Formula & Symmetry & System & Functional & Result \\
\hline
Pt9Ag17As & R3m, #160 & - & r²SCAN & volume 16.5 Å³ per atom \\
CeB4 & P4/mbm & (201) surface & r²SCAN+rVV10 & work function 3.38 eV \\
TaIrTe4 & Pmn21, #31 & - & r²SCAN+D4 & bulk modulus 35 GPa \\
V3Mn2Ru & P4/mmm, #123 & (001)-oriented surface & r²SCAN & work function 3.71 eV \\
MgSnF6 & R-3, #148 & - & a search for hops corrected in HSE06 (with a learned potential, which alone relaxed some or all structures) & migration barrier for F by vacancies in all three directions, by HSE06 1.234 eV \\
In2Se5 & C2/m, #12 & element: In & r²SCAN+rVV10 & field gradient Vzz at In -10.87 10²¹ V/m²; asymmetry η of the gradient at In 0.42; quadrupole coupling of ¹¹⁵In 202.8 MHz; frequency of ¹¹⁵In's highest NQR line 33.3 MHz \\
Sr2Pt4In3 & Cmce, #64 & - & PBEsol & formation energy -0.69 eV per atom \\
BaNiTeO6 & P312, #149 & - & r²SCAN & density 5.40 g/cm³; energy above competing phases -39 meV/atom; cohesive energy 4.53 eV/atom \\